Computed values

ordered Hg$_{0.5}$Zn$_{0.5}$Se$_{0.5}$S$_{0.5}$ in R3m, No. 160, temperature: 300, mass of: Se, mass: 32.1; Boltzmann equation in r²SCAN+rVV10, with Se's mass set to 32.1; orientation-averaged phonon thermal conductivity at 300 K from the Boltzmann transport equation using r²SCAN and a modified mass for one element 1.74 W m⁻¹ K⁻¹; lattice thermal conductivity along the most conductive direction at 300 K (BTE, r2SCAN, atomic mass of one element changed) 2.12 W m⁻¹ K⁻¹; lattice thermal conductivity along the least conductive direction at 300 K (BTE, r2SCAN, one element's atomic mass modified) 0.99 W m⁻¹ K⁻¹; κ$_{lat}$ anisotropy ratio (max/min) at 300 K from the r2SCAN phonon BTE with mass substitution on a single element 2.14; isotopically pure average lattice thermal conductivity at 300 K (r2SCAN, BTE, one element's mass changed) 1.79 W m⁻¹ K⁻¹; r²SCAN BTE mode-averaged phonon linewidth normalized by frequency at 300 K with mass substitution on one element 4.70 %
MgHg2S3 in Imm2, temperature: 300, mass of: Hg, mass: 112.4; Boltzmann equation in r²SCAN+rVV10, with Hg's mass set to 112.4; orientation-averaged phonon thermal conductivity at 300 K from the Boltzmann transport equation using r²SCAN and a modified mass for one element 0.99 W m⁻¹ K⁻¹; lattice thermal conductivity along the most conductive direction at 300 K (BTE, r2SCAN, atomic mass of one element changed) 1.49 W m⁻¹ K⁻¹; lattice thermal conductivity along the least conductive direction at 300 K (BTE, r2SCAN, one element's atomic mass modified) 0.63 W m⁻¹ K⁻¹; κ$_{lat}$ anisotropy ratio (max/min) at 300 K from the r2SCAN phonon BTE with mass substitution on a single element 2.38; isotopically pure average lattice thermal conductivity at 300 K (r2SCAN, BTE, one element's mass changed) 0.99 W m⁻¹ K⁻¹; r²SCAN BTE mode-averaged phonon linewidth normalized by frequency at 300 K with mass substitution on one element 6.94 %
ordered CdSnAs$_{0.5}$P$_{1.5}$ in C2, No. 5, temperature: 300, mass of: Sn, mass: 72.6; Boltzmann equation in r²SCAN, with Sn's mass set to 72.6; orientation-averaged phonon thermal conductivity at 300 K from the Boltzmann transport equation using r²SCAN and a modified mass for one element 9.74 W m⁻¹ K⁻¹; lattice thermal conductivity along the most conductive direction at 300 K (BTE, r2SCAN, atomic mass of one element changed) 10.45 W m⁻¹ K⁻¹; lattice thermal conductivity along the least conductive direction at 300 K (BTE, r2SCAN, one element's atomic mass modified) 9.11 W m⁻¹ K⁻¹; κ$_{lat}$ anisotropy ratio (max/min) at 300 K from the r2SCAN phonon BTE with mass substitution on a single element 1.15; isotopically pure average lattice thermal conductivity at 300 K (r2SCAN, BTE, one element's mass changed) 9.94 W m⁻¹ K⁻¹; r²SCAN BTE mode-averaged phonon linewidth normalized by frequency at 300 K with mass substitution on one element 0.84 %
calcium hafnium oxide (Ca$_{2}$HfO$_{4}$) in Pbam, No. 55, temperature: 300, mass of: Hf, mass: 134.9; Boltzmann equation in r²SCAN, with Hf's mass set to 134.9; orientation-averaged phonon thermal conductivity at 300 K from the Boltzmann transport equation using r²SCAN and a modified mass for one element 9.38 W m⁻¹ K⁻¹; lattice thermal conductivity along the most conductive direction at 300 K (BTE, r2SCAN, atomic mass of one element changed) 14.71 W m⁻¹ K⁻¹; lattice thermal conductivity along the least conductive direction at 300 K (BTE, r2SCAN, one element's atomic mass modified) 6.50 W m⁻¹ K⁻¹; κ$_{lat}$ anisotropy ratio (max/min) at 300 K from the r2SCAN phonon BTE with mass substitution on a single element 2.26; isotopically pure average lattice thermal conductivity at 300 K (r2SCAN, BTE, one element's mass changed) 9.45 W m⁻¹ K⁻¹; r²SCAN BTE mode-averaged phonon linewidth normalized by frequency at 300 K with mass substitution on one element 1.88 %
Ce3Pt3Sb4 in I-43d, temperature: 300, mass of: Pt, mass: 58.7; Boltzmann equation in r²SCAN, with Pt's mass set to 58.7; orientation-averaged phonon thermal conductivity at 300 K from the Boltzmann transport equation using r²SCAN and a modified mass for one element 3.46 W m⁻¹ K⁻¹; lattice thermal conductivity along the most conductive direction at 300 K (BTE, r2SCAN, atomic mass of one element changed) 3.46 W m⁻¹ K⁻¹; lattice thermal conductivity along the least conductive direction at 300 K (BTE, r2SCAN, one element's atomic mass modified) 3.46 W m⁻¹ K⁻¹; κ$_{lat}$ anisotropy ratio (max/min) at 300 K from the r2SCAN phonon BTE with mass substitution on a single element 1.00; isotopically pure average lattice thermal conductivity at 300 K (r2SCAN, BTE, one element's mass changed) 3.56 W m⁻¹ K⁻¹; r²SCAN BTE mode-averaged phonon linewidth normalized by frequency at 300 K with mass substitution on one element 1.14 %
wolframite-type GaTaO$_{4}$, temperature: 300, mass of: Ga, mass: 54.9; Boltzmann equation in r²SCAN, with Ga's mass set to 54.9; orientation-averaged phonon thermal conductivity at 300 K from the Boltzmann transport equation using r²SCAN and a modified mass for one element 9.55 W m⁻¹ K⁻¹; lattice thermal conductivity along the most conductive direction at 300 K (BTE, r2SCAN, atomic mass of one element changed) 11.62 W m⁻¹ K⁻¹; lattice thermal conductivity along the least conductive direction at 300 K (BTE, r2SCAN, one element's atomic mass modified) 6.84 W m⁻¹ K⁻¹; κ$_{lat}$ anisotropy ratio (max/min) at 300 K from the r2SCAN phonon BTE with mass substitution on a single element 1.70; isotopically pure average lattice thermal conductivity at 300 K (r2SCAN, BTE, one element's mass changed) 9.57 W m⁻¹ K⁻¹; r²SCAN BTE mode-averaged phonon linewidth normalized by frequency at 300 K with mass substitution on one element 1.76 %
actinium indium sulfide (Ac$_{3}$InS$_{6}$) in Cmc2$_{1}$, No. 36, temperature: 300, mass of: S, mass: 202.0; Boltzmann equation in r²SCAN+rVV10, with S's mass set to 202; orientation-averaged phonon thermal conductivity at 300 K from the Boltzmann transport equation using r²SCAN and a modified mass for one element 1.66 W m⁻¹ K⁻¹; lattice thermal conductivity along the most conductive direction at 300 K (BTE, r2SCAN, atomic mass of one element changed) 1.96 W m⁻¹ K⁻¹; lattice thermal conductivity along the least conductive direction at 300 K (BTE, r2SCAN, one element's atomic mass modified) 1.41 W m⁻¹ K⁻¹; κ$_{lat}$ anisotropy ratio (max/min) at 300 K from the r2SCAN phonon BTE with mass substitution on a single element 1.39; isotopically pure average lattice thermal conductivity at 300 K (r2SCAN, BTE, one element's mass changed) 1.67 W m⁻¹ K⁻¹; r²SCAN BTE mode-averaged phonon linewidth normalized by frequency at 300 K with mass substitution on one element 1.26 %
calcium palladium oxide (Ca$_{4}$PdO$_{6}$) in R$\bar{3}$c, No. 167, temperature: 300, mass of: Ca, mass: 137.3; Boltzmann equation in r²SCAN, with Ca's mass set to 137.3; orientation-averaged phonon thermal conductivity at 300 K from the Boltzmann transport equation using r²SCAN and a modified mass for one element 2.93 W m⁻¹ K⁻¹; lattice thermal conductivity along the most conductive direction at 300 K (BTE, r2SCAN, atomic mass of one element changed) 3.72 W m⁻¹ K⁻¹; lattice thermal conductivity along the least conductive direction at 300 K (BTE, r2SCAN, one element's atomic mass modified) 2.54 W m⁻¹ K⁻¹; κ$_{lat}$ anisotropy ratio (max/min) at 300 K from the r2SCAN phonon BTE with mass substitution on a single element 1.47; isotopically pure average lattice thermal conductivity at 300 K (r2SCAN, BTE, one element's mass changed) 2.96 W m⁻¹ K⁻¹; r²SCAN BTE mode-averaged phonon linewidth normalized by frequency at 300 K with mass substitution on one element 2.54 %